Simulation summary

| compound | space group | case | functional | remark | result |
|---|---|---|---|---|---|
| PdAuAg4 | C2/m | neutral Ag vacancy (next to 7 Ag, 2 Au and 3 Pd), 36-atom cell | mBEEF | - | mean density of states in a window of roughly ±0.4 eV centred on EF 0.270 states/eV per atom |
| rhombohedral Co2AuSi4 | R-3m, no. 166 | Ag_Au, 1 in every 4 substituted | PET-OMAD-S (machine-learned potential) | - | substitution energy E_sub 0.6 eV |
| FeCo3Pd2 | P-3m1 | (10-10) surface, 4.5 Å film | GGA-PBEsol | - | electron work function 4.8 eV |
| trigonal HfSTe | P3m1, no. 156 | - | rVV10 | - | mean density of states in a window of roughly ±0.4 eV centred on EF 0.266 states/eV per atom |
| CaNi2Zn3 | P6/mmm | - | r2SCAN+rVV10 | - | mean density of states in a window of roughly ±0.4 eV centred on EF 0.470 states/eV per atom |
| trigonal AlGeO3 | P-31m, no. 162 | - | vdW-DF | doubtful: it includes the strain energy of another functional's geometry | heat of formation -2.2 eV per atom |
| L12 PdCu3 | - | vanadium atom occupying a Pd lattice site, 1 in every 8 substituted | GGA-PBEsol | - | mean density of states in a window of roughly ±0.4 eV centred on EF 0.473 states/eV per atom; spin polarization around the Fermi energy 14.36 %; M_tot per cell 2.552 Bohr magnetons; largest on-site spin moment 1.716 Bohr magnetons |
| tetragonal CaWO4(100) surface | I41/amd, no. 141 | 7.4 Å thick | HSE06 | - | specific surface energy 0.3 J/m^2 |
| tetragonal SrSc4Ni5(110) surface | P4/mmm, no. 123 | 4.5 Å thick | HSE06 | doubtful: it includes the strain energy of another functional's geometry | specific surface energy 1.0 J/m^2 |
| In2Ga5Sb7 | Cm | - | PET-OMat-S (machine-learned potential) | - | K0 40 GPa |
| orthorhombic BaCaCdSb2 | Cmc21, no. 36 | - | r²SCAN | - | heat of formation -1.1 eV per atom |
| Sr3Sn2O7 | Cmcm | Te substituting for Sn, 1 in 4 | r²SCAN | doubtful | substitution energy E_sub 3.5 eV |
| rhombohedral HfZr2S6 | R-3, no. 148 | ultrathin sheet, 1-layer | LDA | - | theoretical smallest valence-to-conduction band gap at the same k-point 1.569 eV |
| tetragonal Ti3MnRh2 | P4/mmm, no. 123 | W_Ti (14-fold site), 1 in every 12 substituted | HSE12s | - | mean density of states in a window of roughly ±0.4 eV centred on EF 0.510 states/eV per atom |
| Zn3S2Te | P3m1 | - | GGA-PBEsol | - | Hill-averaged shear modulus GH 29.69 GPa; Hill Young's modulus EH 77.33 GPa; elastic stiffness constant C11 111.3 GPa; elastic stiffness constant C12 43.03 GPa |
| tetragonal NbNi2Si2(100) surface | I4/mmm, no. 139 | 7.2 Å thick | r²SCAN | - | theoretical band-gap energy 0.0 eV |
| monoclinic Rb2H2Te(010) surface | C2/c, no. 15 | 11.8 Å thick | r²SCAN | - | ionization energy 3.6 eV |
| cubic K2LiRhH6 | Fm-3m, no. 225 | - | HSE06 | - | Hill-averaged shear modulus GH 17.26 GPa; Hill Young's modulus EH 44.04 GPa; elastic stiffness constant C11 40.71 GPa; elastic stiffness constant C12 28.82 GPa; elastic stiffness constant C44 33.95 GPa; ω_max(Γ) of the simulation cell 1818 cm^-1 |
| LiAgCl2 | I-42d | Se substituting for Cl, 1 in 16 | LDA | - | M_tot per cell 1 Bohr magnetons; largest on-site spin moment 0.353 Bohr magnetons |
| δ-AuSn | P63/mmc, no. 194 | Ga_Au, doped with 12.5% gallium | HISS | - | mean density of states in a window of roughly ±0.4 eV centred on EF 0.318 states/eV per atom |
| monoclinic TiAl5(010) surface | C2/m, no. 12 | 4.3 Å thick | HSE06 | - | theoretical band-gap energy 0.0 eV |
| cubic Sc2Rh6B(111) surface | Fm-3m, no. 225 | 13.7 Å thick | GGA-PBEsol | - | mean density of states in a window of roughly ±0.2 eV centred on EF 0.867 states/eV per atom |
| tetragonal Au8Sn | I4/mmm, no. 139 | - | r²SCAN | - | a-axis lattice constant 8.917 angstrom; c 4.100 angstrom |
| trigonal SnNbVS6 | P3m1, no. 156 | - | PBEsol+DMFT | - | max. long-lived d moment (PM state) 0.945 Bohr magnetons; maximum equal-time d-shell moment 1.961 Bohr magnetons |
| IrRh2Pt | P4/mmm | - | LDA | - | mean density of states in a window of roughly ±0.4 eV centred on EF 1.232 states/eV per atom |
| beta1-Cu3Al | - | Ir_Al, 1 in every 8 substituted | HSE06 | - | mean density of states in a window of roughly ±0.4 eV centred on EF 0.221 states/eV per atom |
| Pd2Ge | I4/mmm | Ga substituting for Ge, 1 in 8 | GGA-PBEsol | - | mean density of states in a window of roughly ±0.4 eV centred on EF 0.427 states/eV per atom |
| orthorhombic Ag2GeS3(100) surface | Imm2, no. 44 | 3.8 Å thick | PET-OMAD-S (machine-learned potential) | - | specific surface energy 0.2 J/m^2 |
| TiMnAl2 | P4/mmm | neutral Al-on-Mn antisite, 32-atom cell | r²SCAN | - | mean outward NN displacement Δr around the defect 0.017 angstrom; maximum displacement of a host atom from its unrelaxed position 0.084 angstrom |
| LuTeH | P-6m2 | - | GGA-PBEsol | - | Hill-averaged shear modulus GH 62.72 GPa; Hill Young's modulus EH 149.2 GPa; elastic stiffness constant C11 151.7 GPa; elastic stiffness constant C12 40.60 GPa; elastic stiffness constant C13 43.86 GPa; elastic stiffness constant C33 161.5 GPa |
| TlI3 | Pnma | - | GGA-PBEsol | - | atomic volume 38 Å³ per atom |
| monoclinic Pb4CdTe5(100) surface | C2/m, no. 12 | 3.9 Å thick | HISS | - | theoretical smallest valence-to-conduction band gap at the same k-point 0.547 eV |